Calculations on LiCu₂P₂ (I4/mmm, no. 139) (r2SCAN-relaxed structure) with LAK yield a ρλ along the a axis at constant λ of 17.6 ×10⁻¹⁶ Ω m², a ρ₀λ product along c (constant mean free path approximation) of 16.5 ×10⁻¹⁶ Ω m² and a ρ_0λ from the directionally averaged conductivity in the constant-mean-free-path approximation of 17.2 ×10⁻¹⁶ Ω m². Calculations on LuPt₂Si₂ (I4/mmm, no. 139) (r2SCAN-relaxed structure) with PBEsol yield a ρλ along the a axis at constant λ of 12.4 ×10⁻¹⁶ Ω m², a ρ₀λ product along c (constant mean free path approximation) of 9.21 ×10⁻¹⁶ Ω m² and a ρ_0λ from the directionally averaged conductivity in the constant-mean-free-path approximation of 11.1 ×10⁻¹⁶ Ω m². Calculations on NbRh (P4/mmm, no. 123) (r2SCAN-relaxed structure) with LAK (remark: the lattice has imaginary phonons at 295 K in one or more functionals) yield a ρλ along the a axis at constant λ of 5.86 ×10⁻¹⁶ Ω m², a ρ₀λ product along c (constant mean free path approximation) of 5.75 ×10⁻¹⁶ Ω m² and a ρ_0λ from the directionally averaged conductivity in the constant-mean-free-path approximation of 5.82 ×10⁻¹⁶ Ω m². Calculations on BaZn₂Si₂ (I4/mmm, no. 139) (r2SCAN-relaxed structure) with HSE06 yield a ρλ along the a axis at constant λ of 27.5 ×10⁻¹⁶ Ω m², a ρ₀λ product along c (constant mean free path approximation) of 40.5 ×10⁻¹⁶ Ω m² and a ρ_0λ from the directionally averaged conductivity in the constant-mean-free-path approximation of 30.8 ×10⁻¹⁶ Ω m².